Simulation summary

r²SCAN+rVV10 run on In2B2Sb3As in No. 156 finished: formation energy = 0.27 eV per atom
PET-MAD-S 1.6 (machine-learned potential) run on Mg3Ir4Si in No. 139 finished: formation energy = -0.54 eV per atom
r²SCAN run on TiHf3Sr4O11 in No. 6 finished: formation energy = -3.42 eV per atom
GGA-PBEsol run on Sn5Fe in No. 140 finished: formation energy = 0.08 eV per atom
PET-OMAD-S (machine-learned potential) run on GaIrTiMg in No. 216 finished: formation energy = -0.53 eV per atom
MACE-MPA-0 (machine-learned potential) run on Bi2SbS2 in No. 12 finished: formation energy = -0.20 eV per atom
r²SCAN run on CaSrNI in No. 160 finished: formation energy = -1.40 eV per atom
HSE run on GaHf4S8 in No. 216 finished: formation energy = -1.52 eV per atom
PET-MAD-S 1.6+D3(BJ) (machine-learned potential) run on AuC6F5 in Cmcm finished: formation energy = -0.69 eV per atom
r²SCAN+D3(BJ) run on PCl5 in No. 129 finished: formation energy = -0.73 eV per atom; vs experiment: PCl5 (P4/n): formation enthalpy -106 kcal/mol (relative to white phosphorus)
DFT-LDA run on In7Bi2 in P-31m (remark: doubtful: it includes the strain energy of another functional's geometry) finished: formation energy = 0.05 eV per atom
r²SCAN run on Al8Ru2Ni3Rh3 in No. 123, ordered P4/mmm structure with 83% unlike-atom pairs finished: formation energy = -0.88 eV per atom
SCAN+rVV10 run on ZnBAsO5 in No. 152 (remark: doubtful: it includes the strain energy of another functional's geometry) finished: formation energy = -1.78 eV per atom
rVV10 run on C2H4N2Te2 in No. 14 finished: formation energy = 0.25 eV per atom
AM05 run on Ga5PtSc3 in No. 189 (remark: doubtful: it includes the strain energy of another functional's geometry) finished: formation energy = -0.84 eV per atom
PET-OMat-S (machine-learned potential) run on Ni6FeCr in No. 123 finished: formation energy = -0.04 eV per atom
r²SCAN+rVV10 run on Pb4GeSe3Te2 in No. 166 finished: formation energy = -0.47 eV per atom
MS-B86bl run on Eu2Au4GaGe3 in P-4m2 (remark: doubtful: it includes the strain energy of another functional's geometry) finished: formation energy = -0.65 eV per atom
GGA-PBEsol run on BaNbSb2O8 in P-3m1 finished: formation energy = -1.88 eV per atom
RPA@r²SCAN run on AlInMo4C2 in No. 187 finished: formation energy = -0.11 eV per atom
WC run on Nb2La2BaO9 in No. 139 (remark: doubtful: it includes the strain energy of another functional's geometry) finished: formation energy = -3.13 eV per atom
HSE run on Sc6Mg2O in No. 225 finished: formation energy = -0.67 eV per atom
HSE run on Bi3RbCs in No. 69 (remark: doubtful: it includes the strain energy of another functional's geometry) finished: formation energy = -0.33 eV per atom
DFT-LDA run on Ta2Sn2O7 in No. 12 finished: formation energy = -2.66 eV per atom
LAK run on AlIn3NP3 in No. 156 (remark: doubtful: it includes the strain energy of another functional's geometry) finished: formation energy = -0.34 eV per atom
LAK run on PtSrSi3 in No. 107 finished: formation energy = -0.58 eV per atom
r²SCAN+SOC run on Ga2TiZr5C2 in No. 38 finished: formation energy = -0.79 eV per atom
PET-OMat-S (machine-learned potential) run on Fe2Te in C2/m finished: formation energy = 0.07 eV per atom
GGA-PBEsol run on Al2NbZr3C2 in No. 164 finished: formation energy = -0.67 eV per atom
PET-OMat-S (machine-learned potential) run on TaWAl10 in P312 finished: formation energy = -0.16 eV per atom
r²SCAN run on AuK4I2Cl in No. 74 finished: formation energy = -1.51 eV per atom
PET-MAD-S 1.6 (machine-learned potential) run on Zn5Mg3S6Se2 in No. 156 finished: formation energy = -1.20 eV per atom